- BiPd$_2$ZrS$_6$ (Pm): r2SCAN+rVV10 volumetric mass density 5.40 g/cc, ΔE vs. competing phases 62 meV atom⁻¹, E$_{coh}$ 4.38 eV/atom, total density of states (TDOS) at E$_F$ 0.04 per eV per atom